With rigid-ion Morse (force field), we obtain for BaAl₂TiO₆ [R32, No. 155] a mean atomic volume of 11.2 Å³/atom. Calculations on PbWS₂Se₂ [Cm, No. 8] with rVV10 yield an enthalpy of formation of -0.34 eV per atom.